Simulation summary

RPBE at r2SCAN's lattice gives Ta on Zr's site next to interstitial H in monoclinic ZrO2 (space group P21/c) (charge 0, C1 symmetry) a length of the defect's H-Ta bond of 1.774 angstrom.